First-principles data

crystal; space group; case; theory; remark; result
IrMoO6Ru; P-3m1, #164; 0% unlike-species pairs, P-3m1 ordering; optPBE-vdW; -; "density of states within about 0.4 eV of the Fermi level 0.342 states/eV per atom; spin polarisation near the Fermi level -21.68 %; largest spin moment on one atom 1.707 μB"
AgCu3O4; Fmmm, #69; -; LDA; doubtful: the average over energy may be far from the value at the Fermi level itself, and can even change the other way; density of states within about 0.4 eV of the Fermi level 0.525 states/eV per atom
PdSn3; Cmce, #64; -1% (001) biaxial strain; PBEsol; -; "density of states within about 0.4 eV of the Fermi level 0.363 states/eV per atom; energy relative to the unstrained cell 2.100 meV/atom; mean in-plane stress, positive in tension -1.355 GPa"
MgNiGaO4; Imma; -0.5% biaxial strain in the (100) plane; PBEsol; -; "density of states within about 0.4 eV of the Fermi level 0.240 states/eV per atom; spin polarisation near the Fermi level 59.73 %; largest spin moment on one atom 0.725 μB; energy relative to the unstrained cell 0.607 meV/atom; mean in-plane stress, positive in tension -1.731 GPa"
Fe6Ge6Ni; Immm, #71; -; SOGGA; -; "density of states within about 0.4 eV of the Fermi level 0.863 states/eV per atom; spin polarisation near the Fermi level -43.83 %; largest spin moment on one atom 1.737 μB"
CoCu10FePd4; C2/m, #12; in the unit cell of FeCoPd4Ni10; HSE06; -; "density of states within about 0.4 eV of the Fermi level 0.265 states/eV per atom; spin polarisation near the Fermi level -17.13 %; largest spin moment on one atom 3.267 μB"
BiPd5; Cmme, #67; +2.25% axial strain in the [100] direction; HSE06; -; "density of states within about 0.4 eV of the Fermi level 0.409 states/eV per atom; energy relative to the unstrained cell 2.355 meV/atom; uniaxial stress, positive in tension 1.988 GPa"
Hg6Se5Te; P-3m1; -; r²SCAN; doubtful; density of states within about 0.4 eV of the Fermi level 0.390 states/eV per atom
Mo2Re2S7Se; P3m1, #156; at 0.5 gigapascals; vdW-DF3-opt1; -; density of states within about 0.4 eV of the Fermi level 0.520 states/eV per atom
InB5PSb5; P3m1; -; r²SCAN; -; "density of states within about 0.4 eV of the Fermi level 0.199 states/eV per atom; elastic constant C11 165.7 GPa; elastic constant C12 44.74 GPa; elastic constant C13 12.38 GPa; elastic constant C33 67.31 GPa; elastic constant C44 -0.48 GPa"
Sr3TiAl2O9; P-3m1; -; LDA; -; density of states within about 0.4 eV of the Fermi level 0.562 states/eV per atom
PtTaTe5; Cmcm, #63; -1.5% (010) biaxial strain; LDA; -; density of states within about 0.4 eV of the Fermi level 0.285 states/eV per atom
Al4CoNi4Ru2; P3m1, #156; -; r²SCAN; -; "density of states within about 0.4 eV of the Fermi level 0.655 states/eV per atom; spin polarisation near the Fermi level -28.78 %; largest spin moment on one atom 1.165 μB"
CoRh5; P4/mmm, #123; -3% axial strain in the [001] direction; PBEsol; -; "density of states within about 0.4 eV of the Fermi level 1.378 states/eV per atom; largest spin moment on one atom 1.571 μB; energy relative to the unstrained cell 10.42 meV/atom; uniaxial stress, positive in tension -8.387 GPa"
Al2CrGe; I4/mmm, #139; -; PBEsol; -; "density of states within about 0.4 eV of the Fermi level 0.555 states/eV per atom; largest spin moment on one atom 2.058 μB"
CuAu3Ag2In4Sn2; C2; -; HSE06; doubtful: a label or description may not fit the structure that was computed; density of states within about 0.4 eV of the Fermi level 0.363 states/eV per atom